First-principles data

Formula, Space group, Theory, Result
PdAg, I41/amd, DFT-r2SCAN, states at the Fermi level per eV per atom of its element (Pd 4d) 0.29; states at the Fermi level per eV per atom of its element (Ag 4d) 0.035
CoNiP6, C2/m, DFT-r2SCAN, states at the Fermi level per eV per atom of its element (Co 3d) 0.65; states at the Fermi level per eV per atom of its element (Ni 3d) 0.87; states at the Fermi level per eV per atom of its element (P 3p) 0.24
Fe2NiCu, P4mm, DFT-r2SCAN, states at the Fermi level per eV per atom of its element (Fe 3d) 0.58; states at the Fermi level per eV per atom of its element (Ni 3d) 0.72; states at the Fermi level per eV per atom of its element (Cu 3d) 0.19
intermetallic CaCuAg, P2_1/c, DFT-r2SCAN, states at the Fermi level per eV per atom of its element (Ca 3d) 0.43; states at the Fermi level per eV per atom of its element (Cu 3d) 0.068; states at the Fermi level per eV per atom of its element (Ag 4d) 0.033
intermetallic Mg3PdGa, Pmmn, DFT-r2SCAN, states at the Fermi level per eV per atom of its element (Pd 4d) 0.15; states at the Fermi level per eV per atom of its element (Ga 4s) 0.066; states at the Fermi level per eV per atom of its element (Ga 4p) 0.66
intermetallic LaCuSn3, Cmmm, DFT-r2SCAN, states at the Fermi level per eV per atom of its element (La 5d) 0.42; states at the Fermi level per eV per atom of its element (La 4f) 0.16; states at the Fermi level per eV per atom of its element (Cu 3d) 0.081; states at the Fermi level per eV per atom of its element (Sn 5s) 0.072; states at the Fermi level per eV per atom of its element (Sn 5p) 0.25
bismuth indium sulfide (Bi3In3S8), R-3m, r2SCAN+rVV10, states at the Fermi level per eV per atom of its element (Bi 6s) 0.005; states at the Fermi level per eV per atom of its element (Bi 6p) 0.17; states at the Fermi level per eV per atom of its element (In 5s) 0.33; states at the Fermi level per eV per atom of its element (In 5p) 0.096; states at the Fermi level per eV per atom of its element (S 3p) 0.10
intermetallic TaVMo2, P4/mmm, DFT-r2SCAN, states at the Fermi level per eV per atom of its element (Ta 5d) 0.37; states at the Fermi level per eV per atom of its element (V 3d) 0.57; states at the Fermi level per eV per atom of its element (Mo 4d) 0.53
intermetallic Sc3Bi, I4/mmm, DFT-r2SCAN, states at the Fermi level per eV per atom of its element (Sc 3d) 0.59; states at the Fermi level per eV per atom of its element (Bi 6s) 0.005; states at the Fermi level per eV per atom of its element (Bi 6p) 0.092
sodium manganese vanadium sulfide (Na2MnV2S6), C2/m, DFT-r2SCAN, states at the Fermi level per eV per atom of its element (Mn 3d) 0.018; states at the Fermi level per eV per atom of its element (V 3d) 0.88; states at the Fermi level per eV per atom of its element (S 3p) 0.12
Sc12MgCo5, Immm, DFT-r2SCAN, states at the Fermi level per eV per atom of its element (Sc 3d) 0.78; states at the Fermi level per eV per atom of its element (Co 3d) 0.43
Zr4PSe5, C2/m, DFT-r2SCAN, states at the Fermi level per eV per atom of its element (Zr 4d) 0.67; states at the Fermi level per eV per atom of its element (P 3p) 0.037; states at the Fermi level per eV per atom of its element (Se 4p) 0.15
magnesium indium chromium selenide (MgInCr4Se8), F-43m, DFT-r2SCAN, states at the Fermi level per eV per atom of its element (In 5s) 0.30; states at the Fermi level per eV per atom of its element (In 5p) 0.21; states at the Fermi level per eV per atom of its element (Cr 3d) 0.81; states at the Fermi level per eV per atom of its element (Se 4p) 0.18
lanthanum tungsten carbide (LaWC2), Pnma, DFT-r2SCAN, states at the Fermi level per eV per atom of its element (La 5d) 0.33; states at the Fermi level per eV per atom of its element (La 4f) 0.065; states at the Fermi level per eV per atom of its element (W 5d) 0.44; states at the Fermi level per eV per atom of its element (C 2p) 0.12
niobium telluride (NbTe2), P6_3/mmc, r2SCAN+rVV10, states at the Fermi level per eV per atom of its element (Nb 4d) 1.32; states at the Fermi level per eV per atom of its element (Te 5s) 0.016; states at the Fermi level per eV per atom of its element (Te 5p) 0.26
La5Pb3Se, P63/mcm, DFT-r2SCAN, states at the Fermi level per eV per atom of its element (La 5d) 0.70; states at the Fermi level per eV per atom of its element (La 4f) 0.049; states at the Fermi level per eV per atom of its element (Pb 6s) 0.004; states at the Fermi level per eV per atom of its element (Pb 6p) 0.082; states at the Fermi level per eV per atom of its element (Se 4p) 0.027